| crystal | space group | system | functional | D(E) averaged from about 0.2 eV below to about 0.2 eV above E_F [states/eV per atom] |
|---|---|---|---|---|
| AlAuTi | P6̄m2, #187 | (112̄0) face, 6.5 Å thick film | rev-vdW-DF2 | 1.145 |